Computed values

- amorphous indium gallium oxide with an atomic In:Ga ratio of 1:5, hydroxyl's O at interstitial H (charge -1; with two electrons trapped on metals): LAK ΔSCF on r2SCAN geometries (remark: a learned potential made the glass; without the cell's charged background, about 0.2 eV higher per unit of positive charge; some sites include a lasting rearrangement of the glass; most sites are probably less stable than at charge +1) mean shift in O 1s core-electron binding energy (ΔCEBE) across 8 sites, measured from the oxygen average in the defect-free film 0.64 eV, Eb(O 1s, lowest of 8 sites) − Eb(O 1s, defect-free film mean) 0.28 eV, highest O 1s core-level shift among 8 sites, relative to the mean O 1s binding energy of the defect-free film 1.46 eV
- amorphous gallium zinc oxide with an atomic Ga:Zn ratio of 2:1, O atom (neighbours Ga at 1.86 Å (which has 4 O), Zn at 1.95 Å (5 O), Ga at 2.03 Å (4 O), Ga at 2.09 Å (5 O); 3.92 Å from the defect) at an O vacancy holding two H (charge 0; as two H on metals; the missing O was bonded to 3 Ga; nearest metals Ga at 1.9 Å, Ga at 2.0 Å, Ga at 2.4 Å, Ga at 3.3 Å and Ga at 3.4 Å): r2SCAN ΔSCF (remark: not checked against measurements; a learned potential made the glass) O 1s core-level binding energy shift relative to the O average in the defect-free film 0.13 eV
- a-InGaZnO₄ (cooling rate 270 K/ps), O atom (neighbours Zn at 1.98 Å (which has 6 O), Zn at 2.00 Å (4 O), In at 2.17 Å (5 O), In at 2.18 Å (6 O)), defect-free, quenched sample 7: LAK ΔSCF on r2SCAN geometries (remark: not checked against measurements; a learned potential made the glass) O 1s core-level binding energy shift relative to the O average in the defect-free film -0.01 eV
- Ir(111), with a quarter layer of O in fcc hollows (2×2), O atom (bonded to 2 H, and to Ir of the surface) of intact adsorbed H2O, coverage 0.98 per nm²: r2SCAN ΔSCF on r2SCAN+rVV10 geometries (remark: not checked against measurements) O 1s CLS relative to O coordinated to 2 H in an isolated H₂O molecule, with the pre-adsorption surface work function added -0.69 eV, O 1s binding-energy shift excluding final-state relaxation, with the pre-adsorption surface work function added (reference: O bonded to 2 H in gas-phase H₂O) 3.03 eV, relaxation contribution to the O 1s chemical shift relative to O bonded to 2 H in the free H₂O molecule, after addition of the adsorbate-free substrate's work function -3.72 eV